| formula | system | theory | remark | result |
|---|---|---|---|---|
| unsupported orthorhombic GeO₂(001) film (α-PbO₂ type, Pbcn, 4 cation layers) | indexing cell: 4.3 × 5.3 × 4.8 Å, adsorbates: none | r2SCAN+rVV10 | not checked against measurements | CN_eff (cation layer 1 from the surface, two-face average) 4.8 |
| free-standing (101) slab of polar orthorhombic (Pca21) Hf₀.₅Zr₀.₅O₂ with 8 cation layers | Ps along c, interleaved Hf and Zr atomic layers, double-sided NH₃ adsorption, 1 per side per 37 Å² cell | r2SCAN+rVV10 | not checked against measurements; it may have no barrier to the lower form; only metastable | ECoN in cation layer 1 (numbered from the positive face of the polarization) 5.9; ECoN in cation layer 2 (numbered from the positive face of the polarization) 6.4; ECoN in cation layer 3 (numbered from the positive face of the polarization) 6.6; ECoN in cation layer 4 (numbered from the positive face of the polarization) 6.5; ECoN in cation layer 5 (numbered from the positive face of the polarization) 6.3; ECoN in cation layer 6 (numbered from the positive face of the polarization) 6.5 |
| a free-standing (0001) film of 2 cation layers cut from wurtzite (P63mc) AlN | 2×2 cell, with 3 × (OH⁻ added on the positive face and H⁺ added on the negative face) per 33 Å² cell | r2SCAN+rVV10 | not checked against measurements; it may have no barrier to the lower form; only metastable | ECoN in cation layer 1 (numbered from the positive face of the polarization) 3.9; ECoN in cation layer 2 (numbered from the positive face of the polarization) 3.9 |